Calculated properties

Within r²SCAN on HSE06 geometries, a S dopant on a N site in aluminum nitride (charge 0, spin 1/2, about Cs symmetry, nucleus: Al with 4 N at 1.86 to 1.90 Å, 4.99 Å from the atom with the most spin, mean of 2 alike) (remark: the isotropic part lacks core polarization) is found to have an isotropic ²⁷Al hyperfine coupling a of 40.8 MHz and an axial ²⁷Al hyperfine coupling b (A∥ = a + 2b) of 1.49 MHz. Within ωB97M-V/SMD//B3LYP-D4, the aqueous cleavage of the Si-As bond of SiF3-AsH2 (a cluster model of arsenic-doped silicon) by HF (associative attack at 1 molar etchant, with 3 more water molecules included explicitly) (remark: this method missed its lab check) is found to have an electronic energy of the reactant complex relative to the separated reactants of -16.3 kJ/mol, an electronic energy of the first transition state relative to the separated reactants (Si-F forms and H transfer) of -12.3 kJ/mol, an electronic energy of the first intermediate relative to the separated reactants (adduct) of -50.9 kJ/mol, an electronic energy of the second transition state relative to the separated reactants (Si-O forms) of -14.4 kJ/mol, an electronic energy of the second intermediate relative to the separated reactants (adduct) of -27.1 kJ/mol and an electronic energy of the third transition state relative to the separated reactants (Si-As breaks and H transfer) of -14.8 kJ/mol. the pre-reaction complex of the gas-phase protolysis Hf(CH$_{3}$O)$_{2}$(NH$_{2}$)$_{2}$ + NH$_{3}$ → Hf(CH$_{3}$O)(NH$_{2}$)$_{3}$ + CH$_{3}$OH (calculated as a singlet) was studied in ωB97X-D3(BJ), where its Hf-O distance (bond that the reaction breaks) equals 1.99 Å, its Hf-O Mayer bond order (bond that the reaction breaks) equals 0.92, its H-N distance (bond that the reaction breaks) equals 1.01 Å, its H-N Mayer bond order (bond that the reaction breaks) equals 0.98, its Hf-N distance (bond that the reaction forms) equals 2.43 Å and its Hf-N Mayer bond order (bond that the reaction forms) equals 0.28. A surface O atom (bonded to 3 La, and to Mo of the adsorbate; 0.3 Å above the adsorbate-free surface's top heavy atom) beside intact adsorbed MoO2Cl2 on bare hexagonal La2O3(0001) (coverage 0.83 per nm²) was studied in PBEsol ΔSCF on r²SCAN+rVV10 geometries (remark: its lab check passed, but had no case like this; the substrate's O line converged slowly; a little less sure, as it converged slowly), where its core-level O 1s binding-energy shift (relative to the substrate's own line) equals 1.63 eV. Within r²SCAN+rVV10, the reaction O-TaCl4* + H2O → O-TaCl3(OH)* + HCl (co-reactant's ligand exchange; following O-H* + TaCl5 → O-TaCl4* + HCl; the grafted Ta is bonded to two O of the surface) on hydroxylated monoclinic HfO$_{2}$ (001) with a bridging OH density of 7.6 nm⁻² (slab area 1.06 nm² per cell) (remark: this method missed its lab check on barriers; a higher saddle may lie on the way; other bonds change too; the barrier may be largely the molecule's release from another site; the path ends above the lowest product, and the step's own rise may be far lower) is found to have an overall barrier (largest rise from any state to a later one, desorption included) of 1.48 eV. An F atom (in C4F2; bonded to C; F-C 1.38 Å) of reacted hexafluorobutadiene (split into 4 × F (on Ta) and C4F2 (on Ta)) on bare Ta(110) (coverage 0.81 per nm²) was studied in RPBE ΔSCF on r²SCAN+rVV10 geometries (remark: its lab check passed, but had no case like this; other products may be lower), where its core-level F 1s binding energy (from the Fermi level, calibrated to one measured line) equals 685.26 eV. Within PBE0-D3(BJ)/SMD//B3LYP-D4, Ge-N cleavage by aqueous HF$_{2}$⁻ etchant on surface-oxidized Ge nitride (surface cluster model GeF$_{3}$-NHGe(OH)$_{3}$) (associative attack at 1 molar etchant, with 3 more water molecules included explicitly) (remark: this method missed its lab check) is found to have a Gibbs energy of the fourth transition state relative to the separated reactants (Ge-F forms and H transfer, 25 °C) of -22.0 kJ/mol, a Gibbs energy of the fourth intermediate relative to the separated reactants (adduct, 25 °C) of -81.9 kJ/mol, a Gibbs energy of the fifth transition state relative to the separated reactants (2 H transfers, 25 °C) of -61.8 kJ/mol, a Gibbs energy of the fifth intermediate relative to the separated reactants (adduct, 25 °C) of -83.7 kJ/mol, a Gibbs energy of the sixth transition state relative to the separated reactants (Ge-N breaks and H transfer, 25 °C) of -35.6 kJ/mol and a Gibbs energy of the product complex relative to the separated reactants (25 °C) of -103.0 kJ/mol. tetragonal (P42/nmc) HfO2 with Y on 3.12% of the cation sites and V on 3.12% of the cation sites (stress-free, one quasi-random Hf30YVO64 cell) was studied in LDA (remark: not checked against measurements; the tetragonal cell is distorted, and is tetragonal only on average), where its shortest edge of the pseudocubic cell equals 5.017 Å, its middle edge of the pseudocubic cell equals 5.023 Å and its longest edge of the pseudocubic cell equals 5.132 Å. An In atom (bonded to 5 O; 3.97 Å from the defect) at an O vacancy (charge 0; the missing O was bonded to 1 In, 1 Ga and 2 Zn; nearest metals Ga at 1.6 Å, Zn at 1.7 Å, In at 2.1 Å, Zn at 2.6 Å and Ga at 3.3 Å) in a-InGaZnO (In:Ga:Zn = 1:1:4) was studied in r2SCAN (remark: not checked against measurements; a learned potential made the glass; with the core hole its sign may differ), where its initial-state In 1s binding-energy shift (relative to its element's mean in the defect-free film) equals 0.01 eV and its initial-state In 1s binding-energy shift (relative to the same atom without the defect) equals -0.03 eV. A pair made of a Cd dopant on a Ga site and the Ga self-interstitial in gallium nitride (charge +1, spin 1/2, about Cs symmetry, nucleus: N with 4 Ga at 1.94 to 1.95 Å, 5.01 Å from the atom with the most spin, mean of 2 alike) was studied in HSE06 (remark: this charge is never the stable one), where its net p spin on the atom (in its PAW sphere) equals 0.005 electrons. Al(CH3)F adsorbed on Al-terminated Ni2Al3(10-11) was studied in optB88-vdW//rev-vdW-DF2 (remark: the same calculation in rev-vdW-DF2 missed its lab check), where its formation energy (against Al(s), CH4(g), HF(g) and H2(g)) equals -2.09 eV. A pair made of a Ti dopant on a Hf site and a vacancy on the O sublattice in zircon-type hafnium silicate (charge -2, spin 1, about Cs symmetry, nucleus: Si with 3 O at 1.69 to 1.70 Å, 2.85 Å from the atom with the most spin) was studied in HSE06, where its net spin on the atom (in its Voronoi cell) equals 0.045 electrons, its net s spin on the atom (in its PAW sphere) equals -0.009 electrons, its net p spin on the atom (in its PAW sphere) equals -0.002 electrons and its net d spin on the atom (in its PAW sphere) equals 0.007 electrons. Within PBEsol on HSE06 geometries, a pair made of an Al dopant on a Zr site and a W dopant on a Hf site in HZO in Pc (polar orthorhombic phase, Hf and Zr in alternate (001) planes, charge 0, spin 1/2, about C1 symmetry, nucleus: O with 1 W at 2.06 Å, 2 Zr at 2.12 to 2.24 Å, 1 Hf at 2.35 Å and 1 O at 2.37 Å, 2.06 Å from the atom with the most spin) is found to have an isotropic ¹⁷O hyperfine coupling a of 0.83 MHz, an axial ¹⁷O hyperfine coupling b (A∥ = a + 2b) of -5.76 MHz, a quadrupole coupling eQVzz/h of ¹⁷O of -2.86 MHz and a net spin on the atom (in its Voronoi cell) of 0.044 electrons. Within r²SCAN+rVV10, a lone Ti atom adsorbed on Ir(111) with both in-plane lattice constants expanded by 3% (remark: the program warned about an electronic state) is found to have a distance to the nearest Ir atom (at its lowest site) of 2.37 Å, a height above the clean surface's outermost atom (at its lowest site) of 1.66 Å, a Bader charge (at its lowest site) of 1.35 e, a magnitude of its Hirshfeld spin moment (at its lowest site) of 0.00 μB and an energy in the hcp hollow less that in the fcc hollow of -0.335 eV. Within LAK on r²SCAN geometries, an O atom (bonded to 1 In and 2 Ga; 2.78 Å from the defect) at an O vacancy holding two H (charge 0; as two H on metals; the missing O was bonded to 1 In, 1 Ga and 1 Zn; nearest metals Ga at 1.8 Å, Zn at 1.9 Å, In at 2.2 Å, Ga at 3.2 Å and Ga at 3.5 Å) in amorphous In-Ga-Zn oxide (In:Ga:Zn = 3:2:1) (remark: such values missed their lab check; a learned potential made the glass) is found to have a quadrupole coupling C_Q of ¹⁷O of 5.57 MHz. The band of the Mo-O stretch of O bonded to Mo and Ti (one mode per cell) at the reacting site after the step MoO2Cl2 → MoO2Cl* + Cl* on bare anatase (101) face of TiO$_{2}$ (supercell cross-section 1.2 nm²) was studied in rev-vdW-DF2 (remark: the product may have lower forms), where its mean length of the stretching bonds equals 1.758 Å. gaseous Se(NEt2)(OH) (name: (diethylamido)(hydroxo)selenium) was studied in B2GP-PLYP-D3(BJ)//ωB97X-D3(BJ) (remark: not checked against measurements), where its vertical ionization energy equals 8.42 eV, its adiabatic electron affinity equals 0.31 eV and its anion vertical detachment energy equals 1.87 eV. the reaction MoCp(NO)* → Mo(NO)* + (Cp)* on Mo(111) was studied in optB88-vdW//rev-vdW-DF2 (remark: the same calculation in rev-vdW-DF2 missed its lab check), where its activation barrier from the adsorbed reactant equals 0.59 eV. Within optB86b-vdW on r²SCAN geometries, migration of the Ga interstitial in rhodium silicide in Pnma (c > a > b) (remark: not checked against measurements) is found to have a migration barrier (along [010]) of 0.53 eV, a migration barrier (within the (100) plane) of 0.92 eV, a migration barrier (in all three dimensions) of 1.65 eV, a solution energy at the highest saddle (against bulk Ga) of 2.89 eV, an energy of the true interstitial above the lowest form, where it takes a host atom's site of 0.48 eV and a migration barrier as a true interstitial, never resting on a host atom's site of 1.50 eV. Within RPBE, diffusion of the pair of substitutional S and a vacancy on Ru sites in bulk CsCl-type RuAl (remark: not checked against measurements; the defect's lowest form includes an antisite, and might come apart; a path might leave an antisite behind) is found to have a migration barrier of 1.96 eV. A C atom (bonded to H and 2 C; one of 4 alike) of intact adsorbed benzotriazole on bare NiSi(010), in the setting Pnma, whose b is the shortest axis (coverage 0.89 per nm²) was studied in PBEsol ΔSCF on r²SCAN+rVV10 geometries (remark: not checked against measurements; the thin slab distorts; the surface is metastable, as it has a lower form), where its core-level C 1s binding-energy shift (relative to C bonded to H and 2 C in gaseous benzotriazole, a mean over 4 such atoms, after adding the adsorbate-free surface's work function) equals -1.41 eV. Within r2SCAN, tetragonal (P42/nmc) Hf0.5Zr0.5O2 with Sr on 3.12% of the cation sites and compensating vacancies on 1.56% of the O sites (clamped to the polar phase's (111) plane at +1% biaxial strain, in its own lowest orientation, one quasi-random Zr16Hf15SrO63 cell) (remark: the same calculation in r2SCAN+rVV10 missed its lab check) is found to have an energy relative to the polar Pca21 film of 34.8 meV per formula unit. the aqueous cleavage of the W-O bond of WO2(OH)-OWO2OH (a cluster model of WO3) by H3PO4 (4 further explicit waters, etchant at 1 mol/L, a path on which the metal first binds the new group) was studied in ωB97M-V/C-PCM//B3LYP-D4 (remark: this method missed its lab check; the change with temperature is unreliable; B3LYP-D4 and ωB97M-V disagree, so the saddle may be misplaced; the metal has fewer neighbors than in many solids, so may react far more easily than its film; the metal may hold too few waters; ωB97M-V's barriers on metals are below measured ones; forms with a further bridge, which can be much lower, were left out), where its log10 of the Eyring rate per bond in s⁻¹ (80 °C, 1 mol/L of etchant) equals 0.1 and its log10 of the Eyring rate per bond in s⁻¹ (160 °C, 1 mol/L of etchant) equals 2.2. Within HSE06, a Co dopant on an In site in cubic indium oxide (In site with S$_{6}$ point symmetry, q = +1, N$_{unpaired}$ = 1) is found to have a distance from Co to O (the 6 nearest O) of 1.94 Å and a stretching force constant between Co and O (the 6 nearest O) of 3.6 eV/Å².